Simulation summary

m-ZrO2, hydrogen in an interstitial position paired with oxygen-site nitrogen, charge -1, spin 1/2, on the O site with 3 Zr at a mean 2.09 Å, about C1 symmetry, nucleus: Zr with 6 O at 2.13 to 2.28 Å, 1 N at 2.17 Å and 1 H at 2.41 Å, with the most spin; HSE (remark: hardly checked against measurements for such a metal; this charge is never the stable one; the orbital term is left out, and may be large; the isotropic part lacks core polarization); axial ⁹¹Zr hyperfine coupling b (A∥ = a + 2b): -9.01 MHz
ordered Hf0.5Zr0.5O2 in Pc, No. 7, zirconium-site vacancy paired with an oxygen-site vacancy, polar orthorhombic phase, Hf and Zr in alternate (001) planes, charge -1, spin 1/2, on the O site with 1 Hf and 2 Zr at a mean 2.11 Å, about C1 symmetry, nucleus: Zr with 7 O at 2.07 to 2.27 Å, 3.79 Å from the atom with the most spin; DD-PBE0 on HSE06 geometries (remark: this charge is never the stable one; the isotropic part lacks core polarization); axial ⁹¹Zr hyperfine coupling b (A∥ = a + 2b): -1.30 MHz
ZrSiO4 in I41/amd, No. 141, silicon-site vacancy, charge -1, spin 1/2, about C1 symmetry, nucleus: Zr with 8 O at 1.95 to 2.37 Å, 4.3 Å from the atom with the most spin; DD-PBE0 on HSE06 geometries (remark: the state is in doubt; the isotropic part lacks core polarization); axial ⁹¹Zr hyperfine coupling b (A∥ = a + 2b): -0.55 MHz